## TiCuAl3 (P3m1)
r2SCAN results
V/N: 16.4 Å³/atom

## GaAl2N3 (Immm), at 4 GPa
r2SCAN results
lowest zone-centre optic mode frequency (negative when imaginary): 213.8 cm^-1
κl,avg (300 K): 31.45 W/m-K
orientation-averaged phonon thermal conductivity at 300 K for isotopically pure material: 31.73 W/m-K